DFT results

At the GW (G0W0@PBE) level, rhombohedral perovskite CsGeBr3 (-1% biaxial strain in the (0001) plane) shows a calculated minimum direct band gap of 2.617 eV.
According to DFT-PBEsol, TaRu2IrO8 (Imm2) (at 10 GPa) has an atomic volume of 10 Å^3/atom.
According to DFT-PBEsol, Co2GeS2Se (P21) (+2.4% biaxial strain in the (010) plane, other dimensions held) has an elastic strain energy of 18.09 meV atom⁻¹ and a mean in-plane stress σ_∥ (positive = tensile) of 8.324 GPa.
According to PBEsol+D3, GaAl2PAs2 (P3m1) has a calculated minimum direct band gap of 1.455 eV.
According to DFT-PBE, Li8GeO6 (R-3) (+0.8% biaxial strain in the (0001) plane) has an effective mass of electrons of 0.66 m_e.
According to PBE+D3(BJ), In4TeSeS2 (P3m1) (+2% biaxial strain in the (0001) plane) has an ε_⊥ (normal to the (0001) plane) of -1.689 %.
At the PET-OMAD-S (machine-learned potential) level, Lu2Si2O7 (C2/m) (remark: without LO-TO splitting) shows a top zone-centre optical mode of 1082 1/cm.
According to PET-OMAD-S (machine-learned potential), In6N5P (P3m1) has a wavenumber of the lowest-lying optical phonon at the Brillouin zone centre (negative if imaginary) of 35.81 1/cm.
At the DFT-PBEsol level, vacancy-ordered double perovskite Rb2HfCl6 shows a Poisson's ratio (Voigt–Reuss–Hill average) of 0.268, a polycrystalline longitudinal sound velocity of 2.639 km/s, a polycrystalline shear wave velocity of 1.486 km/s and a Debye temperature from elastic constants of 162.2 K.
At the DFT-PBEsol level, Te11Se (C2) (+1% biaxial strain in the (001) plane) (remark: doubtful) shows an elastic strain energy of 1.199 meV atom⁻¹.
At the DFT-PBEsol level, IrCo2Ga3 (P4/mmm) (at 9 GPa) shows a lattice parameter a of 2.886 Å, a cell parameter along the c axis of 8.499 Å, a theoretical density of 12.18 g/cm³, a mean NN distance of 2.460 Å, a shortest Ga nearest-neighbour distance of 2.435 Å and a longest Ga bond length in the first coordination shell of 3.131 Å.
According to DFT-PBE, a sheet of In2SeS (remark: without LO-TO splitting) has a top zone-centre optical mode of 263 1/cm.